Q: What does PBEsol give for Pt2V3Ta3 [R32]?
A: The calculated E_g is 0.0 eV.

Q: What does HSE12 give for a (110) film of Zn2Ni3La (about 12 Å thick (on the ordered crystal's own axes), with Cu for the outermost Ni)?
A: The calculated E_g is 0.0 eV.

Q: What does MVS give for GaIn5P4As2 [Cm]?
A: The calculated E_g is 1.7 eV.

Task: estimate the HSE06 result for AuNiMn6Ta4 [P-3m1].
Answer: calculated E_g 0.0 eV